Calculated properties

With DFT-PBE, we obtain for hausmannite (trimanganese tetraoxide) (under uniaxial strain of -2.25% in the [001] direction) (remark: not the ground state) a mean transverse strain ε_trans of 0.636 %.
With DFT-PBE, we obtain for Ba₂CuO₂Te in P4/mmm (under uniaxial strain of +0.5% in the [001] direction) a mean transverse strain ε_trans of -0.076 %.
Calculations on Sr₅Bi₃ in P6₃/mcm (under uniaxial strain of +0.75% in the [112̄0] direction) with DFT-PBEsol yield a mean transverse strain ε_trans of -0.178 %.
Calculations on rhombohedral perovskite mercury titanate in R3̄c (under uniaxial strain of -1% in the [11̄00] direction) with DFT-PBEsol yield a mean transverse strain ε_trans of 0.356 %.
Calculations on wurtzite zinc sulphide in P6₃mc (under uniaxial strain of -3% in the [112̄0] direction) with DFT-PBEsol yield a mean transverse strain ε_trans of 0.868 %.
With DFT-PBEsol, we obtain for Cu2ZnSnSe4 in I-42m (-2% uniaxial strain along [001]) a mean transverse strain ε_trans of 0.808 %.
Calculations on Mg₂ZnO₃ in P3̄m1 (under uniaxial strain of -1.5% in the [0001] direction) with DFT-PBEsol yield a mean transverse strain ε_trans of 0.330 %.
Calculations on InGaAl₂P₄ in P4̄2m (under uniaxial strain of -2.4% in the [001] direction) with DFT-PBE yield a mean transverse strain ε_trans of 0.794 %.
With DFT-PBEsol, we obtain for germanium nitride (Ge₃N₄) in P31c (under uniaxial strain of -0.75% in the [11̄00] direction) a mean transverse strain ε_trans of 0.201 %.
Calculations on CdCuO₂ in P3m1 (under uniaxial strain of +2.4% in the [0001] direction) with DFT-PBEsol yield a mean transverse strain ε_trans of -1.065 %.
Calculations on lithium nitride (Li₃N) in P6/mmm (under uniaxial strain of +0.5% in the [0001] direction) with DFT-PBEsol yield a mean transverse strain ε_trans of -0.021 %.
Calculations on V2Nb3Ta2C7 in R3m (-2% uniaxial strain along [0001]) with DFT-r2SCAN yield a mean transverse strain ε_trans of 0.557 %.
Calculations on KNaGa₂Te₄ in I422 (under uniaxial strain of +2% in the [110] direction) with DFT-PBEsol yield a mean transverse strain ε_trans of -0.363 %.
With DFT-PBE, we obtain for BaNi2PAs in P4mm (-0.8% uniaxial strain along [110]) a mean transverse strain ε_trans of 0.314 %.
Calculations on In2CO in R-3m (-0.8% uniaxial strain along [0001]) with DFT-PBE yield a mean transverse strain ε_trans of 0.172 %.
Calculations on WMo₃N₄ in P3̄m1 (under uniaxial strain of -1.5% in the [0001] direction) with DFT-r2SCAN yield a mean transverse strain ε_trans of 0.393 %.